Q: What does r2SCAN meta-GGA give for tetragonal CdSiN₂ (space group I4̄2d, #122) (under 5 GPa)?
A: The lowest zone-center optical phonon frequency (negative if imaginary) is 130.2 cm-1, the mean electronic dielectric constant ε∞ is 5.283, the orientationally averaged refractive index in the long-wavelength limit is 2.298 and the birefringence (ne − no) is -0.061.

Q: What does MACE-MPA-0 (machine-learned potential) give for rhombohedral Si₅C₃ (space group R3m, #160) (+2% [0001] uniaxial strain, lateral dimensions fixed)?
A: The lowest zone-center optical phonon frequency (negative if imaginary) is 93.36 cm-1.